Relaxed structures from a DFT study of these cases:
- an N dangling bond (backed by two Si) with added H near the interface of Si3N4 on the polar faces of Al0.25Ga0.75N
- an N dangling bond (backed by two Si) near the interface of Si3N4 on the polar faces of Al0.25Ga0.75N

They can include metastable forms and reference structures, such as a clean host or a free molecule. Learned potentials proposed many of the starting structures, and made any amorphous part.

A periodic cell (Al20Ga55H20N146Si50, charge +1), relaxed in HSE06:
291
Lattice="11.4786 0 0 -0.4415 11.4701 0 -0.3003 -0.2072 23.7841" pbc="T T T"
H 7.249 10.344 0.014
N 10.204 1.215 0.476
N 0.02 6.66 0.51
N 9.162 4.41 0.691
N 6.994 1.986 0.794
N 3.839 2.725 0.832
N 0.754 3.545 0.84
N 6.085 5.032 0.762
N 2.121 8.915 0.843
N 10.564 9.697 0.828
N 4.314 11.082 0.768
N 1.641 0.43 0.944
N 3.095 5.819 0.94
N 8.299 7.381 0.921
N 5.24 8.05 0.913
N 7.471 10.428 0.995
Ga 8.739 2.498 1.266
Ga 10.131 7.883 1.345
Al 9.251 10.98 1.319
Ga 6.542 0.284 1.437
Ga 3.366 0.901 1.438
Al 0.412 1.691 1.361
Ga 5.692 3.195 1.407
Ga 10.944 4.88 1.404
Ga 1.785 7.063 1.366
Al 0.837 10.207 1.427
Ga 2.588 4.109 1.463
Ga 7.823 5.582 1.456
Al 4.756 6.278 1.455
Ga 6.98 8.643 1.549
Ga 3.901 9.339 1.502
N 9.225 10.947 3.233
N 0.359 1.766 3.271
N 8.791 2.522 3.26
N 10.961 4.858 3.308
N 10.098 7.851 3.295
N 0.86 10.088 3.329
N 6.527 0.213 3.376
N 3.495 0.963 3.38
N 5.663 3.328 3.359
N 2.577 4.065 3.403
N 7.822 5.556 3.371
N 4.822 6.336 3.371
N 1.728 7.121 3.359
N 3.896 9.329 3.421
N 6.947 8.622 3.451
Ga 1.688 0.457 3.923
Ga 10.1 1.249 3.946
Ga 6.997 2.02 3.94
Al 3.038 5.84 3.926
Ga 10.546 9.659 3.935
Ga 3.904 2.763 3.992
Ga 0.804 3.53 3.967
Ga 9.2 4.295 3.958
Al 6.084 5.064 3.98
Ga -0.035 6.619 3.996
Ga 8.327 7.351 3.985
Al 5.213 8.085 4.017
Al 2.136 8.863 3.998
Ga 7.453 10.442 3.976
Ga 4.344 11.151 4.04
N 2.997 5.851 5.848
N 1.695 0.467 5.891
N 10.098 1.233 5.895
N 6.988 1.964 5.905
N 3.894 2.756 5.93
N 0.774 3.551 5.919
N 9.251 4.306 5.903
N 6.105 5.049 5.862
N -0.032 6.565 5.941
N 8.334 7.366 5.916
N 5.192 8.134 5.894
N 2.163 8.857 5.897
N 10.535 9.657 5.883
N 7.423 10.46 5.923
N 4.368 11.135 5.987
Al 6.548 0.217 6.535
Ga 8.762 2.503 6.516
Ga 5.668 3.265 6.536
Ga 2.569 4.058 6.523
Al 10.982 4.808 6.525
Ga 7.872 5.564 6.502
Ga 4.772 6.326 6.519
Al 1.721 7.1 6.494
Ga 10.112 7.88 6.536
Ga 6.974 8.649 6.508
Al 3.894 9.369 6.525
Ga 0.832 10.152 6.549
Ga 9.211 10.922 6.545
Ga 3.453 0.97 6.565
Ga 0.386 1.743 6.558
N 6.537 0.218 8.438
N 10.991 4.794 8.421
N 7.827 5.557 8.436
N 1.726 7.099 8.383
N 3.923 9.331 8.415
N 3.424 1.004 8.525
N 0.418 1.703 8.527
N 8.758 2.505 8.456
N 5.632 3.287 8.492
N 2.612 4.011 8.482
N 4.827 6.319 8.477
N 10.105 7.913 8.476
N 6.945 8.629 8.451
N 0.847 10.194 8.521
N 9.211 10.917 8.495
Ga 9.198 4.313 9.028
Ga -0.039 6.606 9.024
Ga 8.312 7.363 9.017
Al 5.223 8.092 9.032
Ga 10.089 1.238 9.105
Ga 6.981 2.001 9.09
Al 3.899 2.76 9.1
Ga 0.844 3.518 9.127
Al 6.106 5.036 9.052
Ga 3.022 5.818 9.089
Ga 2.155 8.86 9.109
Ga 7.427 10.41 9.085
Ga 4.31 11.136 9.062
Al 1.719 0.457 9.166
Ga 10.56 9.696 9.187
N 6.127 5.002 10.947
N -0.019 6.644 10.949
N 8.341 7.383 10.927
N 5.214 8.086 10.922
N 10.07 1.295 11.049
N 3.905 2.764 11
N 9.193 4.314 10.954
N 2.965 5.843 11.037
N 7.43 10.41 11.049
N 4.265 11.048 11.004
N 1.691 0.454 11.094
N 7.038 1.979 11.063
N 0.82 3.497 11.125
N 2.179 8.808 11.08
N 10.558 9.756 11.207
Ga 10.969 4.865 11.515
Ga 6.465 0.166 11.587
Al 0.354 1.708 11.642
Al 8.787 2.576 11.57
Ga 5.671 3.23 11.624
Ga 7.859 5.622 11.578
Ga 4.782 6.273 11.558
Ga 10.096 7.903 11.596
Ga 6.984 8.597 11.57
Al 3.928 9.266 11.6
Ga 3.481 0.968 11.7
Al 1.67 7.072 11.671
Ga 9.132 11.027 11.743
Ga 2.606 4.056 11.768
Ga 0.941 10.118 11.859
H 0.235 1.497 13.222
H 3.745 1.131 13.292
N 6.086 0.008 13.42
N 8.947 2.937 13.379
N 10.793 5.197 13.445
N 8.077 5.769 13.498
N 5.007 6.103 13.46
N 1.39 7.152 13.548
N 9.986 7.817 13.492
N 6.98 8.278 13.466
N 2.958 4.26 13.646
N 4.055 8.686 13.56
N 5.572 3.136 13.732
N 9.013 -0.002 13.803
N 1.562 9.828 13.82
H -0.018 4.532 13.861
Si 9.15 4.56 13.914
H 4.262 9.621 13.944
H 6.543 3.382 13.95
Si 8.397 7.408 14.009
Si 5.487 7.611 14.046
Si -0.222 6.838 14.093
Si 4.553 4.646 14.208
H 0.444 2.631 14.278
Si 2.38 8.346 14.307
Si 5.591 1.344 14.438
H 9.303 10.97 14.354
Si 6.947 11.189 14.479
Si 8.83 1.714 14.557
N 0.551 3.37 14.986
N 7.25 1.384 15.14
Si 2.176 3.879 15.098
Si 0.881 10.589 15.117
N 1.509 0.791 15.393
N 9.198 4.301 15.582
N 10.657 10.622 15.566
N 3.364 2.734 15.713
N 8.477 7.856 15.731
N 4.656 0.467 15.775
N 10.088 1.815 15.768
N 5.695 7.652 15.764
N 6.589 10.184 15.788
N 4.696 4.835 15.946
N -0.401 6.774 15.85
Si 10.609 3.433 15.99
N 2.811 8.053 16.006
Si -0.11 0.788 16.148
Si 3.016 1.172 16.147
H 9.046 5.097 16.181
N 1.948 5.232 16.216
Si 7.04 8.598 16.284
Si 4.374 7.934 16.747
Si 4.526 3.348 16.841
Si 9.823 7.583 16.758
N 1.277 10.015 16.752
Si 5.277 10.874 16.775
H 6.401 2.06 16.914
Si 0.486 5.705 16.933
Si 3.43 5.399 17.039
Si -0.364 10.186 17.181
N 11.048 4.183 17.442
Si 2.521 9.178 17.429
N 4.25 9.581 17.386
N 5.684 2.363 17.578
N 2.582 1.359 17.793
H 6.798 6.105 17.76
N -0.146 0.301 17.881
N 10.335 8.882 17.869
N 6.868 0.134 18.038
N 9.417 6.451 17.977
N 4.022 6.711 17.956
N 7.102 8.792 18
N 3.487 4.025 18.065
H 2.023 0.627 18.203
H 8.783 2.047 18.388
N 0.612 6.665 18.368
Si 7.954 5.993 18.663
Si 7.398 10.375 18.729
Si 2.683 2.737 18.793
Si 10.04 3.818 18.873
Si 5.909 1.29 19.005
N 9.612 2.154 18.968
N 8.349 4.422 19.189
Si 10.624 6.359 19.179
N 2.072 8.863 19.166
Si 10.381 0.665 19.306
N 9.017 10.629 19.398
Si 6.555 8.162 19.56
Si 10.211 9.307 19.56
Si 4.273 6.315 19.674
Si 1.539 7.287 19.669
N 4.996 -0.064 19.813
N 1.339 3.05 19.845
N 10.91 4.866 19.924
N 3.848 2.297 19.953
N 5.432 4.939 20.029
N 7.683 6.986 20.073
N 4.954 7.927 20.115
N 6.398 2.488 20.226
N 2.521 5.968 20.198
N 6.67 9.779 20.174
Si 7.116 4.032 20.297
N 2.159 0.33 20.379
N 10.314 7.632 20.362
Si 1.117 4.674 20.481
N 0.006 9.921 20.515
Si 1.741 10.07 20.454
Si 4.898 3.39 20.604
Si 3.794 0.749 20.651
Si 4.822 9.757 20.654
Si 1.15 1.619 20.918
N 11.006 0.963 21.007
N 0.153 7.306 21.032
H -0.349 10.753 20.999
Si 8.759 7.37 21.376
N 3.172 9.871 21.522
Si 7.312 10.126 21.76
N 8.396 0.304 22.017
N 7.336 4.31 22.032
N 8.33 8.801 22.119
N 0.757 4.89 22.19
N 9.483 6.002 22.239
H 7.587 0.843 22.344
N 4.082 0.948 22.329
N 4.498 3.66 22.255
N 5.57 10.155 22.255
Si 9.83 1.272 22.398
N 1.677 2.336 22.4
N 10.117 3.053 22.391
H 5.48 6.148 22.392
Si -0.277 6.229 22.493
Si 8.927 4.369 22.715
Si 5.755 4.754 22.797
Si 4.081 10.837 22.809
Si 3.432 2.421 22.901
Si 0.378 3.385 22.908
H 1.902 8.733 23.61
H 10.226 9.468 23.59
H 7.94 7.301 23.696
H 4.966 7.893 23.678

A periodic cell (Al20Ga55H20N146Si50, charge -1), relaxed in HSE06:
291
Lattice="11.4786 0 0 -0.4415 11.4701 0 -0.3003 -0.2072 23.7841" pbc="T T T"
H 7.332 10.283 0.03
N 10.189 1.196 0.484
N 0.017 6.655 0.499
N 9.16 4.409 0.681
N 6.984 1.983 0.812
N 3.823 2.713 0.83
N 6.074 5.026 0.756
N 2.114 8.905 0.842
N 10.554 9.687 0.831
N 4.29 11.077 0.764
N 0.732 3.508 0.862
N 8.291 7.372 0.929
N 5.234 8.043 0.915
N 1.626 0.414 0.982
N 3.086 5.806 0.98
N 7.463 10.419 1.02
Ga 8.743 2.496 1.234
Ga 1.762 7.05 1.348
Ga 10.13 7.859 1.317
Al 9.244 10.972 1.322
Ga 6.527 0.271 1.406
Ga 3.356 0.894 1.434
Al 0.389 1.673 1.369
Ga 5.676 3.194 1.389
Ga 10.943 4.886 1.375
Ga 7.819 5.572 1.434
Al 4.754 6.268 1.448
Al 0.827 10.188 1.429
Ga 2.562 4.089 1.451
Ga 6.978 8.63 1.549
Ga 3.892 9.332 1.492
N 9.221 10.937 3.243
N 0.349 1.754 3.286
N 8.787 2.515 3.254
N 10.956 4.852 3.299
N 10.094 7.843 3.29
N 0.853 10.073 3.337
N 6.519 0.203 3.365
N 3.489 0.955 3.385
N 5.653 3.323 3.355
N 2.568 4.052 3.404
N 7.817 5.546 3.364
N 4.821 6.33 3.372
N 1.722 7.115 3.361
N 3.89 9.321 3.42
N 6.94 8.613 3.458
Ga 1.681 0.446 3.913
Ga 10.089 1.242 3.945
Ga 6.991 2.013 3.916
Ga 9.197 4.288 3.941
Al 3.032 5.83 3.902
Ga 10.538 9.644 3.93
Ga 3.897 2.756 3.985
Ga 0.793 3.524 3.957
Al 6.082 5.056 3.971
Ga -0.042 6.61 3.985
Ga 8.325 7.34 3.971
Al 5.208 8.078 4.013
Al 2.132 8.851 3.994
Ga 7.446 10.435 3.966
Ga 4.34 11.143 4.032
N 2.995 5.843 5.84
N 1.691 0.459 5.891
N 10.092 1.226 5.898
N 6.984 1.957 5.896
N 3.891 2.75 5.929
N 0.77 3.545 5.916
N 9.248 4.3 5.896
N 6.103 5.042 5.858
N -0.036 6.559 5.939
N 8.332 7.359 5.911
N 5.188 8.128 5.894
N 2.161 8.85 5.897
N 10.531 9.65 5.883
N 7.419 10.455 5.921
N 4.366 11.128 5.984
Al 6.545 0.213 6.529
Ga 8.757 2.499 6.509
Ga 5.665 3.257 6.529
Ga 2.565 4.053 6.515
Al 10.979 4.802 6.519
Ga 7.87 5.557 6.494
Ga 4.768 6.318 6.511
Al 1.719 7.092 6.486
Ga 10.11 7.872 6.532
Ga 6.973 8.643 6.502
Al 3.892 9.363 6.522
Ga 0.828 10.145 6.545
Ga 9.207 10.915 6.544
Ga 3.45 0.963 6.56
Ga 0.382 1.738 6.552
N 6.537 0.215 8.434
N 10.991 4.79 8.416
N 7.826 5.553 8.43
N 1.726 7.093 8.377
N 6.946 8.625 8.447
N 3.923 9.327 8.412
N 3.424 0.999 8.522
N 0.416 1.7 8.523
N 8.756 2.502 8.451
N 5.631 3.284 8.487
N 2.611 4.007 8.478
N 4.826 6.314 8.472
N 10.105 7.909 8.473
N 0.845 10.187 8.518
N 9.211 10.912 8.495
Ga 9.198 4.311 9.028
Ga -0.039 6.602 9.026
Ga 8.314 7.358 9.018
Al 5.225 8.088 9.03
Ga 10.087 1.234 9.105
Ga 6.98 1.998 9.091
Al 3.898 2.757 9.1
Ga 0.843 3.515 9.129
Al 6.107 5.032 9.052
Ga 3.021 5.814 9.09
Ga 2.154 8.855 9.11
Ga 7.426 10.407 9.088
Ga 4.311 11.132 9.065
Al 1.717 0.451 9.163
Ga 10.559 9.691 9.194
N 9.197 4.315 10.95
N 6.131 4.999 10.945
N -0.016 6.641 10.948
N 8.347 7.379 10.924
N 5.219 8.085 10.917
N 10.068 1.294 11.046
N 3.905 2.763 10.997
N 2.967 5.843 11.034
N 4.269 11.045 11.004
N 1.686 0.448 11.08
N 7.04 1.98 11.059
N 0.822 3.495 11.124
N 2.182 8.804 11.074
N 7.432 10.41 11.05
N 10.559 9.752 11.211
Ga 10.971 4.865 11.531
Ga 6.466 0.168 11.599
Al 0.355 1.704 11.641
Al 8.789 2.58 11.574
Ga 5.67 3.227 11.633
Ga 7.864 5.621 11.591
Ga 4.786 6.272 11.561
Ga 10.1 7.896 11.614
Ga 6.992 8.592 11.575
Al 3.931 9.262 11.604
Ga 3.473 0.964 11.704
Al 1.67 7.071 11.681
Ga 2.608 4.057 11.782
Ga 9.133 11.027 11.762
Ga 0.947 10.115 11.872
H 0.238 1.492 13.215
H 3.681 1.112 13.279
N 6.103 0.033 13.432
N 8.949 2.946 13.376
N 10.801 5.2 13.452
N 8.085 5.768 13.502
N 5.02 6.108 13.453
N 1.39 7.16 13.548
N 9.994 7.813 13.502
N 6.996 8.275 13.461
N 4.066 8.69 13.549
N 2.958 4.284 13.65
N 5.58 3.14 13.73
N 9.031 0.003 13.802
N 1.581 9.835 13.806
H 6.55 3.397 13.941
H -0.014 4.533 13.879
Si 9.16 4.564 13.932
H 4.267 9.621 13.946
Si 8.408 7.407 14.039
Si 5.501 7.617 14.046
Si -0.214 6.84 14.132
Si 4.555 4.657 14.216
H 0.467 2.642 14.298
Si 2.388 8.348 14.315
H 9.329 10.985 14.36
Si 5.626 1.361 14.474
Si 6.967 11.196 14.493
Si 8.856 1.729 14.563
N 0.564 3.393 14.989
Si 2.181 3.915 15.121
Si 0.911 10.612 15.107
N 7.281 1.394 15.151
N 1.538 0.814 15.368
N 10.689 10.651 15.53
N 9.208 4.304 15.594
N 10.118 1.834 15.748
N 3.382 2.754 15.695
N 5.706 7.669 15.749
N 4.671 0.488 15.776
N 8.484 7.832 15.752
N 6.61 10.187 15.793
N 4.702 4.849 15.939
N -0.393 6.775 15.871
Si 10.631 3.453 16.018
N 2.822 8.055 15.996
Si -0.083 0.807 16.135
Si 3.025 1.201 16.151
H 9.043 5.09 16.207
N 1.944 5.257 16.239
Si 7.057 8.593 16.305
Si 4.387 7.942 16.739
N 1.305 10.037 16.735
Si 4.532 3.364 16.843
Si 9.832 7.558 16.82
Si 5.285 10.878 16.783
H 6.425 2.085 16.946
Si 3.434 5.417 17.049
Si 0.477 5.731 17.013
Si -0.346 10.202 17.155
Si 2.525 9.176 17.442
N 4.256 9.588 17.359
N 11.075 4.197 17.455
N 5.684 2.38 17.583
H 6.912 6.102 17.684
N 2.559 1.409 17.782
N 10.334 8.923 17.81
N -0.13 0.323 17.851
N 4.079 6.718 17.936
N 6.829 0.139 18.041
N 7.09 8.794 18.012
N 3.5 4.033 18.054
N 9.504 6.444 18.055
H 2.008 0.672 18.192
N 0.654 6.693 18.417
H 8.741 2.129 18.476
Si 8.004 6.02 18.677
Si 7.369 10.388 18.741
Si 2.669 2.777 18.811
N 9.641 2.212 18.938
Si 10.043 3.903 18.884
Si 5.868 1.297 19.02
N 8.34 4.422 19.182
N 2.124 8.86 19.157
Si 10.365 0.704 19.26
N 8.977 10.704 19.343
Si 10.71 6.563 19.466
Si 10.102 9.319 19.507
Si 6.516 8.139 19.565
Si 4.321 6.285 19.664
Si 1.66 7.234 19.71
N 4.963 -0.086 19.809
N 3.874 2.271 19.916
N 1.36 3.104 19.887
N 5.449 4.894 20.026
N 10.898 4.903 19.956
N 2.684 5.897 20.147
N 7.458 6.845 20.119
N 4.909 7.945 20.105
N 6.409 2.474 20.24
N 9.774 7.855 20.195
N 6.648 9.767 20.176
Si 7.1 4.057 20.276
N 2.127 0.335 20.352
N -0.024 9.897 20.433
Si 1.694 10.06 20.406
Si 1.106 4.803 20.538
Si 3.759 0.73 20.636
Si 4.905 3.361 20.609
Si 4.768 9.73 20.643
Si 1.128 1.64 20.893
N 10.983 0.966 20.983
N 0.498 6.943 20.975
H -0.372 10.702 20.961
Si 8.629 7.397 21.34
N 3.111 9.87 21.52
Si 7.225 10.089 21.784
N 8.365 0.269 22.029
N 7.326 4.308 22.035
N 9.488 6.023 22.208
N 8.1 8.72 22.249
H 7.558 0.843 22.291
N 4.049 0.94 22.32
N 4.486 3.635 22.259
N 0.756 4.809 22.266
N 5.5 10.152 22.252
Si 9.803 1.253 22.359
N 1.648 2.272 22.423
N 10.084 3.023 22.406
H 5.439 6.134 22.389
Si -0.228 6.216 22.404
Si 8.93 4.397 22.684
Si 5.746 4.743 22.776
Si 4.02 10.823 22.789
Si 3.399 2.406 22.891
Si 0.348 3.323 22.919
H 1.889 8.722 23.608
H 10.225 9.464 23.592
H 7.928 7.352 23.706
H 4.973 7.893 23.68
